Simulation summary

GGA-PBEsol gives AuGe2SiP4 (Fmm2) a mean atomic volume of 20.1 Å3/atom.
GGA-PBEsol gives CoPtGe2Si2 (R-3m, #166) a mean atomic volume of 15.1 Å3/atom.
r²SCAN gives ZrTi3Si2Ge2 (Pm, #6) a mean atomic volume of 16.1 Å3/atom.
LDA predicts that V2CO (R3m, #160) has a mean atomic volume of 8.6 Å3/atom.
r²SCAN+D3(BJ) gives ordered ZnS0.25Se0.75 (P3m1, #156) a mean atomic volume of 21.6 Å3/atom.
LDA gives Ti3SSe3Te2 (P3m1, #156) a mean atomic volume of 21.5 Å3/atom.
LDA predicts that HfOSe (P4/nmm, #129) has a mean atomic volume of 14.1 Å3/atom.
r²SCAN+D3(BJ) gives CaMg2NAs (P4/mmm, #123) a mean atomic volume of 16.8 Å3/atom.